Simulation summary

Compound, Case, Functional, Remark, Result
low-density a-InGaZnO4 (ρ = 5.24 g/cm³), metal atom (of those within 4 Å) whose 1s level changes most at an O vacancy (charge +2), r2SCAN, "such values missed their lab check, which had only other elements; a learned potential made the glass; some sites aren't minima in HSE06; some sites include a lasting rearrangement of the glass", "¹¹⁵In C_Q magnitude (mean of 5 In sites) 390 MHz; ¹¹⁵In quadrupole coupling e²qQ/h (C_Q), smallest magnitude among 5 sites occupied by In 287 MHz; max. absolute ¹¹⁵In QCC (C_Q, 5 In sites) 665 MHz; 1σ width of the distribution of indium-115 quadrupolar coupling (C_Q) magnitudes over 5 In sites 157 MHz"
amorphous In-Ga-Zn-O (In:Ga:Zn = 1:2:1), metal with a share of the trapped electrons at interstitial H (charge -1; with two electrons trapped on metals), r2SCAN, "such values missed their lab check, which had only other elements; a learned potential made the glass; some sites may ionize in a larger cell; most sites include a lasting rearrangement of the glass; most sites are probably less stable than at charge +1", "¹¹⁵In C_Q magnitude (mean of 14 In sites) 328 MHz; ¹¹⁵In quadrupole coupling e²qQ/h (C_Q), smallest magnitude among 14 sites occupied by In 205 MHz; max. absolute ¹¹⁵In QCC (C_Q, 14 In sites) 451 MHz; 1σ width of the distribution of indium-115 quadrupolar coupling (C_Q) magnitudes over 14 In sites 69 MHz; average magnitude of C_Q = e²qQ/h for ¹¹⁵In over the 5 sites with In–O coordination number 3 373 MHz; average magnitude of C_Q = e²qQ/h for ¹¹⁵In over the 7 sites with In–O coordination number 4 307 MHz"